First-principles data

compound; system; functional; remark; result
Li + Ge system (two neutral atoms in free space); lowest state found, referenced to the free atoms; scalar-relativistic CCSD(T); not checked against measurements; "E_int at R = 0.07 Å 11630.5 eV; E_int at R = 0.1 Å 6806.6 eV; E_int at R = 0.125 Å 4741.8 eV; E_int at R = 0.15 Å 3447.5 eV; E_int at R = 0.2 Å 1965.6 eV; E_int at R = 0.25 Å 1208.7 eV"
B + Cu system (two neutral atoms in free space); lowest state found, referenced to the free atoms; scalar-relativistic PBE0; not checked against measurements; "E_int at R = 1.4 Å 0.798 eV; E_int at R = 1.5 Å -0.623 eV; E_int at R = 1.6 Å -1.495 eV"
Be + Mg system (two neutral atoms in free space); lowest state found, referenced to the free atoms; scalar-relativistic ωB97M-V; not checked against measurements; "E_int at R = 0.6 Å 102.2 eV; E_int at R = 0.7 Å 63.11 eV; E_int at R = 0.8 Å 41.35 eV; E_int at R = 0.9 Å 28.77 eV; E_int at R = 1 Å 21.11 eV; E_int at R = 1.1 Å 16.12 eV"
Mg + Rh system (two neutral atoms in free space); lowest state found, referenced to the free atoms; scalar-relativistic ωB97M-V; not checked against measurements; "E_int at R = 1.1 Å 57.06 eV; E_int at R = 1.2 Å 36.03 eV; E_int at R = 1.3 Å 22.75 eV; E_int at R = 1.4 Å 14.41 eV; E_int at R = 1.5 Å 9.120 eV; E_int at R = 1.6 Å 5.387 eV"
an isolated pair of neutral Ca and Tl atoms; lowest electronic state found, relative to the separate atoms; scalar-relativistic LDA; "not checked against measurements; lacks spin-orbit coupling, which matters here"; "E_int at R = 1.6 Å 18.10 eV; E_int at R = 1.8 Å 8.560 eV; E_int at R = 2 Å 3.790 eV; E_int at R = 2.2 Å 1.373 eV; E_int at R = 2.4 Å 0.194 eV; E_int at R = 2.6 Å -0.393 eV"
an isolated pair of neutral Ti and Ga atoms; lowest electronic state found, relative to the separate atoms; scalar-relativistic LDA; not checked against measurements; "E_int at R = 0.6 Å 626.5 eV; E_int at R = 0.7 Å 364.5 eV; E_int at R = 0.8 Å 226.3 eV; E_int at R = 0.9 Å 144.4 eV; E_int at R = 1 Å 92.16 eV; E_int at R = 1.1 Å 58.75 eV"
C + W system (two neutral atoms in free space); lowest state found, referenced to the free atoms; scalar-relativistic Hartree-Fock; "not checked against measurements; lacks spin-orbit coupling, which matters here"; "E_int at R = 0.8 Å 126.4 eV; E_int at R = 0.9 Å 73.07 eV; E_int at R = 1 Å 42.58 eV; E_int at R = 1.1 Å 24.47 eV; E_int at R = 1.2 Å 13.22 eV; E_int at R = 1.3 Å 6.563 eV"
an isolated pair of neutral Cs and Ta atoms; lowest electronic state found, relative to the separate atoms; scalar-relativistic MP2; not checked against measurements; "E_int at R = 0.4 Å 8535.9 eV; E_int at R = 0.8 Å 792.2 eV; E_int at R = 0.9 Å 494.0 eV; E_int at R = 1 Å 318.4 eV; E_int at R = 1.1 Å 208.7 eV"
Ru + Ir system (two neutral atoms in free space); lowest state found, referenced to the free atoms; scalar-relativistic MP2; "not checked against measurements; lacks spin-orbit coupling, which matters here"; "E_int at R = 1.1 Å 144.1 eV; E_int at R = 1.2 Å 85.16 eV; E_int at R = 1.3 Å 48.96 eV; E_int at R = 1.4 Å 26.67 eV"
V + Xe system (two neutral atoms in free space); lowest state found, referenced to the free atoms; scalar-relativistic r2SCAN; "not checked against measurements; r2SCAN's free V atom has a configuration that isn't the lowest in CCSD(T)"; "E_int at R = 2.8 Å 0.051 eV; E_int at R = 3 Å -0.019 eV"
Rh + Pb system (two neutral atoms in free space); lowest state found, referenced to the free atoms; scalar-relativistic ωB97M-V; not checked against measurements; "E_int at R = 0.9 Å 485.3 eV; E_int at R = 1 Å 308.2 eV"
Kr + Ba system (two neutral atoms in free space); lowest state found, referenced to the free atoms; scalar-relativistic CCSD(T); not checked against measurements; E_int at R = 4 Å 0.067 eV
Al + Kr system (two neutral atoms in free space); lowest state found, referenced to the free atoms; scalar-relativistic LDA; not checked against measurements; "E_int at R = 1.1 Å 67.12 eV; E_int at R = 1.2 Å 46.80 eV; E_int at R = 1.3 Å 32.37 eV; E_int at R = 1.4 Å 22.26 eV; E_int at R = 1.5 Å 15.28 eV; E_int at R = 1.6 Å 10.50 eV"
Si + Pd system (two neutral atoms in free space); lowest state found, referenced to the free atoms; scalar-relativistic CCSD(T); not checked against measurements; E_int at R = 2 Å -3.210 eV
Fe + Hf system (two neutral atoms in free space); lowest state found, referenced to the free atoms; scalar-relativistic PBE0; not checked against measurements; "E_int at R = 0.7 Å 662.2 eV; E_int at R = 0.8 Å 364.1 eV; E_int at R = 0.9 Å 205.3 eV"
Mo + Ir system (two neutral atoms in free space); lowest state found, referenced to the free atoms; scalar-relativistic MP2; not checked against measurements; "E_int at R = 0.9 Å 389.6 eV; E_int at R = 1 Å 232.2 eV"
Cr + Ga system (two neutral atoms in free space); lowest state found, referenced to the free atoms; scalar-relativistic ωB97M-V; not checked against measurements; "E_int at R = 2 Å 0.699 eV; E_int at R = 2.2 Å -0.510 eV; E_int at R = 2.4 Å -1.019 eV"
Xe + Hf system (two neutral atoms in free space); lowest state found, referenced to the free atoms; scalar-relativistic CCSD(T); not checked against measurements; "E_int at R = 0.4 Å 8388.8 eV; E_int at R = 0.8 Å 767.8 eV; E_int at R = 0.9 Å 479.5 eV; E_int at R = 1 Å 311.8 eV; E_int at R = 1.1 Å 207.7 eV"
He + Sr system (two neutral atoms in free space); lowest state found, referenced to the free atoms; scalar-relativistic MP2; not checked against measurements; "E_int at R = 3.5 Å 0.076 eV; E_int at R = 3.75 Å 0.045 eV"
an isolated pair of neutral Co and Zr atoms; lowest electronic state found, relative to the separate atoms; scalar-relativistic MP2; "not checked against measurements; less sure, as one determinant describes the pair poorly; far from CCSD(T), as second order isn't enough"; "E_int at R = 1.2 Å 27.46 eV; E_int at R = 1.8 Å -7.115 eV"
Zn + Cs system (two neutral atoms in free space); lowest state found, referenced to the free atoms; scalar-relativistic LDA; not checked against measurements; "E_int at R = 3.5 Å -0.157 eV; E_int at R = 3.75 Å -0.190 eV"
an isolated pair of neutral Ta and W atoms; lowest electronic state found, relative to the separate atoms; scalar-relativistic r2SCAN; not checked against measurements; "E_int at R = 0.45 Å 7146.6 eV; E_int at R = 0.5 Å 5021.7 eV; E_int at R = 0.6 Å 2543.8 eV; E_int at R = 0.7 Å 1362.4 eV; E_int at R = 0.8 Å 765.0 eV; E_int at R = 0.9 Å 440.3 eV"
pair of neutral Re atoms in vacuum; lowest state found, referenced to the free atoms; scalar-relativistic ωB97M-V; not checked against measurements; E_int at R = 1 Å 277.3 eV
Rb + Sn system (two neutral atoms in free space); lowest state found, referenced to the free atoms; scalar-relativistic r2SCAN; not checked against measurements; "E_int at R = 1.3 Å 71.32 eV; E_int at R = 1.4 Å 49.74 eV; E_int at R = 1.5 Å 34.82 eV; E_int at R = 1.6 Å 24.43 eV; E_int at R = 1.8 Å 12.11 eV; E_int at R = 2 Å 5.992 eV"
an isolated pair of neutral Zr and Tc atoms; lowest electronic state found, relative to the separate atoms; scalar-relativistic CCSD(T); not checked against measurements; "E_int at R = 1.1 Å 106.9 eV; E_int at R = 1.2 Å 62.41 eV; E_int at R = 1.3 Å 35.08 eV; E_int at R = 1.4 Å 18.25 eV"
He + Re system (two neutral atoms in free space); lowest state found, referenced to the free atoms; scalar-relativistic ωB97M-V; "not checked against measurements; lacks spin-orbit coupling, which matters here"; "E_int at R = 0.6 Å 143.2 eV; E_int at R = 0.7 Å 84.63 eV; E_int at R = 0.8 Å 51.87 eV; E_int at R = 0.9 Å 32.49 eV; E_int at R = 1 Å 20.67 eV; E_int at R = 1.1 Å 13.23 eV"
Y + La system (two neutral atoms in free space); lowest state found, referenced to the free atoms; scalar-relativistic MP2; not checked against measurements; "E_int at R = 0.8 Å 628.2 eV; E_int at R = 0.9 Å 403.0 eV; E_int at R = 1 Å 269.0 eV; E_int at R = 1.1 Å 183.3 eV; E_int at R = 1.2 Å 124.0 eV; E_int at R = 1.3 Å 85.00 eV"
an isolated pair of neutral Sb and Lu atoms; lowest electronic state found, relative to the separate atoms; scalar-relativistic PBE0; not checked against measurements; "E_int at R = 0.4 Å 8013.9 eV; E_int at R = 0.45 Å 5506.9 eV; E_int at R = 0.5 Å 3895.2 eV; E_int at R = 0.6 Å 2105.7 eV; E_int at R = 0.7 Å 1203.6 eV; E_int at R = 0.8 Å 707.7 eV"
Fe + Cd system (two neutral atoms in free space); lowest state found, referenced to the free atoms; scalar-relativistic Hartree-Fock; not checked against measurements; "E_int at R = 0.7 Å 591.1 eV; E_int at R = 0.8 Å 354.5 eV; E_int at R = 0.9 Å 225.6 eV; E_int at R = 1 Å 148.4 eV; E_int at R = 1.1 Å 99.41 eV; E_int at R = 1.2 Å 67.78 eV"
Cl + Mn system (two neutral atoms in free space); lowest state found, referenced to the free atoms; scalar-relativistic CCSD(T); "not checked against measurements; less sure, as one determinant describes the pair poorly"; "E_int at R = 1.5 Å 5.462 eV; E_int at R = 1.6 Å 2.321 eV"
an isolated pair of neutral Li and Cd atoms; lowest electronic state found, relative to the separate atoms; scalar-relativistic CCSD(T); not checked against measurements; "E_int at R = 0.1 Å 9664.7 eV; E_int at R = 0.125 Å 6658.6 eV; E_int at R = 0.15 Å 4836.9 eV; E_int at R = 0.2 Å 2866.4 eV; E_int at R = 0.25 Å 1854.7 eV; E_int at R = 0.3 Å 1239.6 eV"
Ti + Ag system (two neutral atoms in free space); lowest state found, referenced to the free atoms; scalar-relativistic r2SCAN; not checked against measurements; "E_int at R = 0.25 Å 10600.1 eV; E_int at R = 0.3 Å 6946.5 eV; E_int at R = 0.35 Å 4665.0 eV; E_int at R = 0.4 Å 3264.0 eV; E_int at R = 0.45 Å 2353.4 eV; E_int at R = 0.5 Å 1742.0 eV"